DFT results

When tetragonal Pr₂ReO₅ (I4/m, #87) is calculated with r²SCAN, the heat of formation is -2.97 eV/atom.
We ran r²SCAN on Sr4LaMg5 (P4/mmm) and found that its Sr 4d projected DOS at the Fermi level (states/eV per Sr atom) is 0.98, its La 5d projected DOS at the Fermi level (states/eV per La atom) is 1.21 and its La 4f projected DOS at the Fermi level (states/eV per La atom) is 0.14.
When tetragonal Ni₁₅Al₄As (P4/mmm, #123) is calculated with r²SCAN, the dNN(Ni–Al) is 2.48 angstrom, the dNN(Ni–As) is 2.49 angstrom and the dNN(Ni–Ni) is 2.49 angstrom.
We ran r²SCAN on Zr6CoPd (I4/mmm) and found that its plasma energy is 3.45 eV, its root-mean-square Fermi velocity is 3.28 ×10⁵ m/s, its electrical resistivity times electron MFP is 14.8 ×10⁻¹⁶ Ω m², its smallest principal plasma frequency is 3.10 eV, its plasma frequency along the direction where it is highest is 3.61 eV and its resistivity × MFP along the best axis is 13.8 ×10⁻¹⁶ Ω m².
When rhombohedral La₂Ni₅Cu₁₂ (R3̄m, #166) is calculated with r²SCAN, the magnetic moment per atom is 0.05 μ_B/atom.
We ran r²SCAN on Ti3Ni2In3 (P-62m) (remark: metallic, and in good metals electrons carry most of the heat) and found that its B/G is 1.94, its longitudinal sound velocity is 5.26 km/s, its sound velocity vT (shear mode) is 2.90 km/s, its Debye sound velocity vD is 3.24 km/s, its Debye temperature (ΘD) is 377 K and its glass limit of κ_lat is 0.94 W m⁻¹ K⁻¹.
When Sr2Au4Ga3Sn (P-4m2) is calculated with r²SCAN, the modulus of elasticity in shear is 24.4 GPa, the Young's modulus of elasticity is 66.0 GPa, the ν is 0.35, the D_calc is 9.62 g cm⁻³, the bulk modulus under hydrostatic loading is 74.8 GPa and the elastic anisotropy index Aᵁ is 0.49.
When monoclinic Cs₃CrF₆ (C2/m, #12) is calculated with r²SCAN+U, the splitting between the top valence band and the next same-spin band is 0.00 eV and the depth of the opposite-spin valence-band top below the VBM is 2.23 eV.
We ran r²SCAN+rVV10 on orthorhombic K₂CuVS₄ (Fddd, #70) and found that its bulk modulus B is 27 GPa.
We ran r²SCAN+rVV10 on PuBr2Cl2 (Cmmm) and found that its band center ε_3p − E_VBM of occupied Cl states is -1.78 eV.
We ran r²SCAN on BaScMgPt2 (I-4m2) and found that its real part of the dielectric constant at a wavelength of 633 nm is -3.6 and its imaginary part of the dielectric function at 633 nm is 13.
We ran r²SCAN on orthorhombic PaOCl₂ (Pbam, #55) and found that its magnetic moment per atom is 0.00 μ_B/atom.